Compound; Space group; Method; Tc (μ* = 0.10, no 4f moments) [K]; Tc (μ* = 0.16, no 4f moments) [K]
NdTl3; Pm-3m, cubic; DFT (r2SCAN); 1.6; 0.63
Ho2Pd2Pb; P4/mbm, tetragonal; DFT (r2SCAN); 0.37; 0.00